DFT results

Q: What does r2SCAN shifted to the HSE06 gap give for RbKNpO4 (space group I4mm)?
A: The onset of direct absorption at 1 per μm is 4.41 eV, the calculated onset above band gap is 0.88 eV, the onset of direct absorption at 10 per μm is 4.50 eV, the direct absorption at 589 nm is 0.00 per μm and the efficiency of an ideal solar cell 0.5 μm thick by direct absorption is 0.0 %.

Task: estimate the r2SCAN+rVV10 result for C7H3NO4Zn (space group Pna21).
Answer: hole mass (along a) 1.6 m_e and hole mass (along b) 41 m_e

Q: What does r2SCAN+U give for Ag2CoF6 (space group P21/c)?
A: The shear modulus is 12.1 GPa, the Young's modulus is 32.4 GPa, the Poisson ratio is 0.34, the density is 5.06 g/cm³, the hydrostatic bulk modulus is 28.9 GPa and the universal anisotropy index is 2.9.

Task: estimate the r2SCAN+rVV10 result for CsCe2S6 (space group Amm2).
Answer: spin polarisation of current 100 %

Q: What does r2SCAN meta-GGA give for RaSi2P2 (space group P42mc)?
A: The electrons per atom (filled shells, Si 3p) is 2.6, the electrons per atom (filled shells, P 3p) is 4.2 and the band centre from the valence band top (filled shells, P 3p) is -2.43 eV.

Q: What does HSE06 hybrid DFT give for InHfNbO6 (space group P-31c)?
A: The calculated least direct gap is 4.41 eV, the calculated band gap with spin-orbit coupling is 4.25 eV and the calculated least direct gap with spin-orbit coupling is 4.41 eV.

Q: What does r2SCAN meta-GGA give for Ba2Mg5Ag4 (space group Fmmm)?
A: The interband ε2 (3 eV) is 5.2 and the interband ε2 (5 eV) is 2.3.

Q: What does r2SCAN+rVV10 give for C14H19N3O3 (space group P-1)?
A: The distance to the next valence band is 0.10 eV.

Q: What does r2SCAN meta-GGA give for LaRe4GeSi (space group Amm2)?
A: The quadrupole coupling size (Ge) is 27.1 MHz, the highest NQR line (Ge) is 4.52 MHz, the field gradient Vzz (Si) is 3.29 ×10²¹ V/m² and the field gradient's asymmetry (Si) is 0.09.

Q: What does r2SCAN meta-GGA give for Ba2Au4Zn3Sn (space group P-4m2)?
A: The unscreened plasma energy of free electrons is 3.78 eV, the least unscreened plasma energy over polarisations is 2.63 eV, the lowest plasmon is 9.50 eV, the plasmonic quality −ε1/ε2 at 633 nm is 0.56, the sunlight absorbed by an opaque piece is 33 % and the daylight through a 10 nm film is 25 %.

Q: What does r2SCAN+rVV10 give for Ba4BiAsO (space group Cmcm)?
A: The electrons per atom (filled shells, Ba 5p) is 5.9, the band centre from the valence band top (filled shells, Ba 5p) is -13.35 eV, the electrons per atom (filled shells, Bi 6s) is 1.8, the band centre from the valence band top (filled shells, Bi 6s) is -9.41 eV, the electrons per atom (filled shells, Bi 6p) is 4.8 and the band centre from the valence band top (filled shells, Bi 6p) is -0.93 eV.

Task: estimate the r2SCAN meta-GGA result for Bi6MoO12 (space group R-3).
Answer: bulk modulus 69 GPa